CaVO$_3$ in Cmcm
functional: MACE-MPA-0 (machine-learned potential)
volume: 17.6 Å³/atom

VSnSe$_4$ in P-3m1
functional: LDA (VWN)
electronic DOS in a window of about ±0.2 eV centered on the Fermi energy: 0.461 states/eV per atom
spin polarization near the Fermi level: 63.08 %
maximum local spin moment: 1.176 Bohr magnetons

Ga$_4$PSb$_3$ in Pmm2
functional: r²SCAN
volume: 26.5 Å³/atom

Ba$_2$CoGaF$_9$ in P2$_1$
functional: PBE+U
formation energy: -3.42 eV atom⁻¹

Cu$_2$GaAlO$_4$ in P-3m1, +1% biaxial strain in the (0001) plane
functional: GGA-PBE
remark: without LO-TO splitting
top zone-centre optical mode: 741 cm^-1

KH2PO3Te in Cm, -1.2% uniaxial strain along [010]
functional: PET-MAD-S 1.6 (machine-learned potential)
volume: 16.6 Å³/atom

HfVSe$_4$ in P-3m1
functional: PBE+D3(BJ)
formation energy: -0.96 eV atom⁻¹

Pt$_3$SSe$_5$ in P3m1, -1% biaxial strain in the (0001) plane
functional: PBE+D3(BJ)
unit cell dimension a: 3.704 angstrom
lattice constant c: 14.53 angstrom
ρ: 9.738 g/cc
mean nearest-neighbor separation: 2.495 angstrom
smallest first-neighbour distance of selenium: 2.502 angstrom
distance from selenium to the furthest atom in its first coordination sphere: 2.513 angstrom

InGaS2 in P-6m2
functional: SevenNet-0+D3(BJ) (machine-learned potential)
bulk modulus K: 37 GPa

B3Al2P5 in C2
functional: GGA-PBE
volume: 15.0 Å³/atom

Co3NiGe4 in R3
functional: PET-OMat-S (machine-learned potential)
formation energy: -0.21 eV atom⁻¹

Ca$_2$TiSnO$_6$ in Pmm2
functional: r²SCAN
remark: doubtful
electron band mass: 1.08 m0

Zr4HfO10 in Immm
functional: GGA-PBEsol
formation energy: -3.48 eV atom⁻¹

TaNb$_4$N$_5$ in C2/m, at 5 GPa
functional: r²SCAN
volume: 10.7 Å³/atom

MoSi$_2$C$_3$ in P3m1
functional: r²SCAN
ρ: 4.653 g/cc
mean nearest-neighbor separation: 1.912 angstrom
unit cell dimension a: 3.098 angstrom
lattice constant c: 16.16 angstrom
average Mo-site bond length (4 nearest neighbors): 2.046 angstrom

TaNbO$_5$ in Pmm2
functional: HSE06@PBE
calculated VBM–CBM gap: 3.93 eV